{"compound": "CH3I adsorbed on Si-terminated Mo5Si3(110)", "method": "r²SCAN+rVV10//rev-vdW-DF2", "remark": "the same calculation in rev-vdW-DF2 missed its lab check", "adsorption energy E_ads (negative = bound) [eV]": -1.01, "formation energy w.r.t. CH₄(g) + HI(g) + H₂(g) [eV]": -0.27}
{"compound": "amorphous InGaZnO₄ cooled from the melt at 3 K/ps", "system": "In atom (with a share of the trapped electrons; neighbours O at 2.22, 2.22, 2.25, 2.50 and 2.58 Å; nearest metal In at 2.86 Å; 1.9 Å from the defect) at an O vacancy (charge 0; the missing O was bonded to 2 In and 2 Zn; nearest metals In at 1.9 Å, In at 1.9 Å, Zn at 2.2 Å, Zn at 2.3 Å and Ga at 3.4 Å)", "method": "LAK ΔSCF on r²SCAN geometries", "remark": "not checked against measurements; a learned potential made the glass", "In 3d core-level binding energy shift relative to the In average in the defect-free film [eV]": 0.32}
{"compound": "Cl⁻ + CoCl·THF channel in gas-phase DEA to the adduct CoCl₂·THF", "system": "thf: tetrahydrofuran", "method": "r²SCAN-D4//ωB97X-D3(BJ)", "remark": "not checked against measurements", "thermochemical threshold Eth(0 K) [eV]": 0.26}
{"compound": "SH,H-co-terminated Ge(100)-(2×1), one SH and one H per dimer, with same-side placement of every SH in the row", "system": "etch step (*Ge)2(*GeH)Ge(SH) + H2O(g) + H2O(g) → (*Ge)(*GeH)Ge(OH)(SH) + *GeH + H2O(g) (H2O breaking the Ge-Ge back bond, with a second H2O as the proton's relay), site Ge starting with bonds to S at 2.26 Å and to Ge at 2.45, 2.46, 2.50 Å, 1.28 nm² cell", "method": "ωB97M-V//r²SCAN+rVV10", "remark": "r2SCAN+rVV10 missed its lab check on barriers", "reaction barrier with respect to the adsorbed reactant [eV]": 2.41, "energy of the transition state relative to the isolated reactants [eV]": 1.44, "backward barrier from the adsorbed product state [eV]": 1.26}
{"compound": "isolated Mn adatom on Ag(111) under 1.5% biaxial compressive strain", "method": "transition-state theory on RPBE with r²SCAN+rVV10's prefactor", "remark": "not checked against measurements; only a scale, as the barrier is under 3 kT", "hopping rate per path in the easiest direction at 25 °C [s⁻¹]": 3.5e+11, "hopping rate per path in the easiest direction at 100 °C [s⁻¹]": 4.8e+11, "hopping rate per path in the easiest direction at 250 °C [s⁻¹]": 6.7e+11, "hopping rate per path in the easiest direction at 400 °C [s⁻¹]": 8.1e+11}
{"compound": "C on O's site with added H near the interface of amorphous Al2O3 on amorphous InGaZnO4", "system": "1.2 Å into the amorphous InGaZnO4 from interface 1", "method": "TASK", "remark": "one site in one model; one charge is only metastable; the glass itself may hold the carrier; the passivant doesn't stay bonded at the defect; includes a wider rearrangement of the stack; its depth differs with its charge; the same calculation in HSE06 missed its lab check", "thermodynamic transition level ε(+1/0) relative to the valence band maximum of amorphous InGaZnO₄ [eV]": 2.79}
{"compound": "La₂O₃ with an amorphous structure", "system": "reaction La-O + NH3 → La-NH2 + H-O of one molecule with one La-O bond, for one 2.55 Å bond chosen for a low-energy transition state, attacked La bonded to 6 O, leaving O bonded to 4 La at 89°, 94° and 122° to that bond", "method": "r²SCAN+rVV10", "remark": "a learned potential made the glass; other bonds change too; the attacked bond doesn't fully break", "transition-state ΔZPE with respect to the free molecule and the bare glass [eV]": -0.04, "change in zero-point energy on reaction (from the free molecule and the empty glass) [eV]": 0.06}
{"compound": "GaAs", "system": "complex formed by gallium on the arsenic site and interstitial lithium, ground-state configuration in each charge state", "method": "DD-r²SCAN", "remark": "the spin is unsure", "lowest eigenvalue of the elastic dipole tensor in charge state +1, with the Fermi level at the VBM (positive for lattice expansion) [eV]": -0.3, "intermediate principal value of the elastic dipole tensor (positive = expansive) for charge state +1, Fermi level at the VBM [eV]": 9.1, "largest principal elastic dipole component, q = +1, Fermi level referenced to and set at the VBM (positive sign for lattice dilation) [eV]": 10.8}
{"compound": "octafluorocyclobutane adsorbed on fluorinated bixbyite In2O3(111), with 3.4 bridging F per nm²", "system": "molecularly adsorbed at 0.56 per nm²", "method": "r²SCAN+rVV10", "deformation energy of the surface [eV]": 0.01, "ΔE_def of the adsorbate [eV]": 0.02, "interaction energy of the strained adsorbate and surface in the distortion/interaction analysis [eV]": -0.64, "change in nonlocal dispersion energy on adsorption [eV]": -0.35}
{"compound": "amorphous mixed oxide of indium, gallium and zinc in the atomic proportions 1:3:6", "system": "Ga atom (with a share of the trapped electrons; neighbours O at 1.89, 1.93 and 1.94 Å; nearest metal Zn at 2.36 Å; 2.61 Å from the defect) at interstitial H (charge -1; as a hydroxyl; nearest metals Zn at 2.4 Å, Ga at 2.4 Å, Ga at 2.6 Å, Ga at 2.8 Å and Zn at 3.1 Å)", "method": "LAK ΔSCF on r²SCAN geometries", "remark": "not checked against measurements; a learned potential made the glass; metals trap two of the electrons, and in HSE06 such forms are almost never as stable as charge +1; without the cell's charged background, about 0.2 eV higher per unit of positive charge", "Ga 2p core-level binding energy shift relative to the Ga average in the defect-free film [eV]": -0.60}
{"compound": "4H-SiC", "system": "iron atom occupying a carbon lattice site, 4H polytype, quasi-cubic (k) C site, q = +1, 1 unpaired electron, Fe relaxed off-site into an interstitial-plus-vacancy-like configuration", "method": "HSE06 hybrid DFT", "remark": "from a small supercell, whose images affect the defect strongly", "distance r(Fe–Si) to the nearest Si (counting atoms neighbouring Fe or its initial position) [Å]": 2.09, "Fe–Si stretching force constant for the nearest Si among the neighbors of Fe and of its initial site [eV/Å²]": 15.7, "interatomic distance from Fe to its 2nd nearest Si among the neighbours of Fe and of its original site [Å]": 2.10, "longitudinal force constant between Fe and the 2nd nearest of the Si atoms neighboring it or its starting site [eV/Å²]": 14.7, "Fe–Si distance for the 3rd nearest Si atom among the neighbors of Fe and of its initial site [Å]": 2.12, "stretching constant k(Fe–Si) for the 3rd nearest Si among atoms neighboring Fe or its starting site [eV/Å²]": 13.0}
{"compound": "alpha-quartz SiO2", "space_group": "P3221", "system": "C on Si's site next to interstitial H, net spin 0 μB at charge +1 and 1 μB at charge 0, in a metastable form at charge 0", "method": "HSE06 + one-dimensional multiphonon theory", "remark": "one charge is never the lowest (negative U); one vibration describes it poorly; other routes probably dominate; such values missed their lab check badly, and real capture can be far faster", "electron-capture cross section of the +1 charge state at room temperature, direct multiphonon process [cm²]": 9.6e-15, "electron-capture cross section of the +1 charge state at 150 K, direct multiphonon process [cm²]": 1.8e-14, "electron-capture cross section of the +1 charge state at 450 K, direct multiphonon process [cm²]": 7.3e-15, "Cn (300 K, direct multiphonon capture, defect charge q = +1 before capture) [cm³/s]": 1.6e-07, "thermal activation energy of σn near 300 K, electron capture at q = +1 [eV]": -0.02}
{"compound": "amorphous In-Ga oxide (In:Ga = 1:2)", "system": "O atom (neighbours Ga at 1.82 Å (which has 4 O), Ga at 1.85 Å (4 O), In at 2.16 Å (6 O); 3.89 Å from the defect) at an O vacancy (charge +2; the missing O was bonded to 1 In and 2 Ga; nearest metals Ga at 2.1 Å, Ga at 2.2 Å, In at 2.9 Å, In at 3.3 Å and Ga at 3.4 Å)", "method": "r²SCAN with half a core hole", "remark": "such values missed their lab check; a learned potential made the glass", "shift in the O K-edge absorption threshold with respect to the same atom without the defect [eV]": 0.46, "O K-edge NEXAFS centroid shift referenced to the same atom without the defect [eV]": -0.36}
{"compound": "amorphous mixed oxide of indium, gallium and zinc in the atomic proportions 5:1:3", "system": "O atom (bonded to 2 In, 1 Ga and 1 Zn; 2.97 Å from the defect) at an O vacancy with one H 3.0 Å away (charge -1; as H on metal; the missing O was bonded to 1 Ga and 2 Zn; the metals nearest to the vacant site are Ga at 1.6 Å, Zn at 1.7 Å, Zn at 2.0 Å, Zn at 3.0 Å and Zn at 3.2 Å)", "method": "r2SCAN meta-GGA", "remark": "such values missed their lab check; a learned potential made the glass; it may ionize in a larger cell; metals trap two of the electrons, and in HSE06 such forms are almost never as stable as charge +1", "¹⁷O C_Q [MHz]": 2.13, "electric field gradient asymmetry parameter": 0.42}
{"compound": "amorphous In-Ga-Zn oxide (In:Ga:Zn = 3:2:1)", "system": "O atom (bonded to 2 In and 2 Ga; 3.22 Å from the defect) at interstitial H (charge -1; as H on metal; nearest metals Zn at 1.7 Å, Zn at 1.8 Å, Ga at 3.1 Å, Zn at 3.1 Å and Ga at 3.2 Å)", "method": "r2SCAN meta-GGA", "remark": "such values missed their lab check; a learned potential made the glass; usually not the lowest form at this charge", "¹⁷O C_Q [MHz]": 3.02, "electric field gradient asymmetry parameter": 0.40}
{"compound": "gas-phase dissociative ionization e⁻ + SeMe(NEt2) → SeMe⁺ + NEt2 + 2 e⁻", "method": "PBE0-D3(BJ)//ωB97X-D3(BJ)", "remark": "not checked against measurements", "thermochemical threshold Eth(0 K) [eV]": 10.72}
{"compound": "TaN", "space_group": "P6̄m2, No. 187", "system": "brittle cleavage along a (101̄0) sheet of S solutes occupying N lattice sites, WC-type structure, 2.95 S per nm² or 1 per 4 primitive surface cells, neutral cell, cleaved between planes 1.70 Å apart, N-terminated on one side and Ta-terminated on the other", "method": "RPBE on rescaled r²SCAN geometries", "remark": "not checked against measurements; may be of another magnetic state", "rigid ΔW_sep per S atom (doped minus pure crystal) [eV]": -2.50, "rigid-block cohesive strength estimated at the separation of maximum traction in r2SCAN [GPa]": 50.8, "relative change in cohesive strength vs. the pure crystal (estimated at the r2SCAN peak-stress separation) [%]": -8.3}
{"compound": "aqueous conversion of [Ga(C5H7NO4)(H2O)3]⁺ (octahedral, singlet, ligand bound by 1 amine N and 2 carboxyl O) to [Ga(C5H8NO4)(OH)(H2O)2]⁺ (octahedral, singlet, ligand bound by 1 amine N and 2 carboxyl O, protonated at carboxyl O)", "system": "balanced by liquid water; ligand, in any protonation state: L-glutamate", "method": "r²SCAN-D4/SMD//B3LYP-D4 with no outer waters", "remark": "not checked against measurements", "standard Gibbs energy change (ΔG°, 25 °C) [kJ mol⁻¹]": 4.7}
{"compound": "La-doped cubic SrTiO₃ (Pm-3m) with 6.25% of the Sr sites substituted (1.0×10²¹ cm⁻³)", "system": "non-SOC calculation, ordered array of neutral impurities, host at its undoped r2SCAN lattice constants", "method": "HSE06 on r²SCAN geometries", "remark": "not checked against measurements; forms that distort the whole host were lower", "EF relative to the CB edge (undoped host, equal number of excess electrons, jellium countercharge) [eV]": 0.178}
{"compound": "the transition state of the gas-phase protolysis TaCl5 + CH3SH → Ta(CH3S)Cl4 + HCl", "system": "singlet path", "method": "ωB97X-D3(BJ)", "r_H–Cl (forming bond) [Å]": 1.42, "MBO(H···Cl) for the bond being formed": 0.64}
{"compound": "amorphous In-Ga-Zn oxide (In:Ga:Zn = 1:2:1)", "system": "hydroxyl's O at interstitial H (charge -1; with two electrons trapped on metals)", "method": "HSE06 on r²SCAN geometries", "remark": "such values missed their lab check; a learned potential made the glass; some sites may ionize in a larger cell; most sites include a lasting rearrangement of the glass; most sites are probably less stable than at charge +1", "¹⁷O NMR quadrupolar coupling magnitude abs(C_Q), averaged over the 5 sites with 2 O–In and 1 O–Ga bonds each [MHz]": 5.33}
{"compound": "gaseous SiHClBr", "system": "name: bromochlorosilyl radical", "method": "G0W0@ωB97X-D3(BJ)//ωB97X-D3(BJ)", "remark": "not checked against measurements", "electron binding energy of occupied level 13, numbered downward from the highest with degenerate levels taken together [eV]": 25.9}
{"compound": "gas-phase addition Mo((CH3)3CN)2Cl2 + BCl3 → Mo(BCl2NC(CH3)3)((CH3)3CN)Cl3", "method": "r²SCAN-D4//ωB97X-D3(BJ)", "remark": "not checked against measurements", "enthalpy of reaction at 298 K [kJ mol⁻¹]": -64.3}
{"compound": "crystalline GaF₃", "space_group": "R-3c", "system": "etch reaction GaF3(s) + 2 PEt3(g) → GaF3(PEt3)2(g)", "method": "r²SCAN+rVV10", "overall energy of reaction per atom etched [eV]": 0.10}
{"compound": "amorphous Ga-Zn oxide (Ga:Zn = 1:5)", "system": "Ga atom (neighbours O at 1.81, 1.86, 1.91, 2.07 and 2.15 Å; nearest metal Ga at 2.79 Å; 2.67 Å from the defect) at interstitial H (charge +1; as a hydroxyl; nearest metals Zn at 2.5 Å, Zn at 2.5 Å, Ga at 2.7 Å, Zn at 2.9 Å and Zn at 3.3 Å)", "method": "HSE06 ΔSCF on r²SCAN geometries", "remark": "not checked against measurements; a learned potential made the glass; without the cell's charged background, about 0.2 eV higher per unit of positive charge", "Ga 2p core-level binding energy shift relative to the Ga average in the defect-free film [eV]": 0.61}
{"compound": "bixbyite Y₂O₃", "system": "bismuth atom occupying an yttrium lattice site, Y site, CN = 6 (O), d_avg = 2.28 Å, M = 0 μB (q = -2), 1 μB (q = -3), metastable at q = -3", "method": "HSE06 hybrid DFT", "remark": "one charge is never the lowest (negative U); one charge would lose its carrier to a band; the host also self-traps holes; such energies were too low in their lab check", "vertical luminescence energy for valence-band hole capture, initial defect charge -3 [eV]": 4.17}
{"compound": "Ba,Mo-codoped polar orthorhombic ZrO₂ (Pca2₁) with 3.12% Ba and 3.12% Mo on the cation sites", "system": "mechanically free, single Zr₃₀BaMoO₆₄ SQS, monodomain, long axis as 1, polarization as 3, sign of P taken from the fluorite reference", "method": "GGA-PBEsol", "remark": "not checked against measurements", "second-order elastic constant C44 [GPa]": 75, "second-order elastic constant C55 [GPa]": 72, "second-order elastic constant C66 [GPa]": 106}
{"compound": "Si", "system": "complex formed by a substitutional platinum impurity and a substitutional tellurium impurity, charge +1, spin 1/2, about Cs symmetry, nucleus: Si with 3 Si at 2.32 to 2.36 Å and 1 Pt at 2.33 Å, 2.33 Å from the atom with the most spin", "method": "HSE06 hybrid DFT", "atomic spin population (Voronoi partitioning) [electrons]": 0.203, "local s-channel spin population (PAW-sphere projection) [electrons]": 0.011, "p contribution to the site's PAW-sphere spin magnetisation [electrons]": 0.074, "integrated d spin density inside the atomic PAW sphere [electrons]": 0.001}
{"compound": "PH₂ on the Co/Si-terminated (110) surface of CoSi₂", "method": "rev-vdW-DF2", "total net Bader charge summed over the adsorbate atoms [e]": -0.35, "adsorption-induced work function change at a coverage of one adsorbate per 1.21 nm² [eV]": -0.34, "highest harmonic vibrational frequency of the adsorbate [cm^-1]": 2345}
{"compound": "outward diffusion of F at the Si/Ti-terminated TiSi(210) surface", "system": "axes b < c < a, the most weakly bound atom of an adsorbed layer of 10.3 F atoms/nm² (10 per cell), with the others left on the surface, from its most stable site 2.15 to 4.3 Å deep to that up to 2.15 Å deep", "method": "r²SCAN+rVV10 on rescaled rev-vdW-DF2 geometries", "remark": "not checked against measurements; not the effective barrier, as the route passes a lower minimum that would trap the atom", "energy of the saddle point relative to the starting site, without zero-point energy [eV]": 0.85}
{"compound": "HfZrO4", "space_group": "Pc", "system": "C on O's site next to Ta on Hf's site, polar orthorhombic phase, Hf and Zr in alternate (001) planes, charge -1, on the O site with 2 Hf at 2.12 to 2.24 Å and 2 Zr at 2.15 to 2.26 Å, atom: C with 1 Ta at 1.94 Å, 2 Zr at 2.15 to 2.22 Å and 1 Hf at 2.22 Å, part of the defect", "method": "HSE06 ΔSCF on r²SCAN geometries", "remark": "such values missed their lab check", "C 1s BE shift referenced to the carbon-on-oxygen defect with charge -2 [eV]": 0.71}
{"compound": "zircon-type HfSiO₄", "system": "Pdᵢ diffusion, path: the lowest for long-range travel along one line, charge 0", "method": "GGA-PBEsol", "remark": "not checked against measurements", "minimum eigenvalue of ΔPij = Pij(saddle) − ⟨Pij(ground state)⟩, averaged over orientations, P being the elastic dipole tensor (positive for expansion) [eV]": -3.3, "middle principal value of the elastic dipole difference between the transition state and the orientational average of the ground state, positive for expansion [eV]": -1.5, "largest eigenvalue of ΔPij = Pij(saddle) − ⟨Pij(ground state)⟩ averaged over orientations (positive for lattice expansion) [eV]": 2.3}